{"formula": "Cr3Ge", "sg": "Pm-3n", "case": "ε_[111] = +1%, uniaxial", "lab value": "unstrained Cr3Ge (A15, Pm-3n): band gap = 0 eV (a metal, no gap)", "xc": "DFT (r2SCAN)", "calculated band gap [eV]": 0.00}
{"formula": "C5H5NO3S", "sg": "P21/c", "case": "pressure: 2 GPa", "xc": "HSE06+D3(BJ)", "calculated band gap [eV]": 4.28}
{"formula": "montroydite (HgO)", "case": "ε_[100] = -1.5%, uniaxial", "lab value": "unstrained HgO (montroydite, Pnma): band gap = 1.9 eV", "xc": "HSE06@PBE", "calculated band gap [eV]": 2.26}
{"formula": "Ge3ZnS4", "sg": "R-3m", "xc": "DFT (PBEsol)", "calculated band gap [eV]": 0.00}
{"formula": "YAlPAs", "sg": "Cm", "xc": "hybrid DFT (HSE06)", "calculated band gap [eV]": 0.73}
{"formula": "AlAgMo2O8", "sg": "P-3m1", "case": "on the lattice of ScAgMo2O8", "xc": "DD-r²SCANH", "calculated band gap [eV]": 6.47}
{"formula": "InAl3PAs3", "sg": "Pmm2", "xc": "DD-RSH-CAM", "calculated band gap [eV]": 1.95}
{"formula": "ordered ZnS0.5Se0.25Te0.25", "sg": "Pm", "case": "(001)-plane biaxial strain: -0.8%", "xc": "hybrid DFT (HSE06)", "calculated band gap [eV]": 1.64}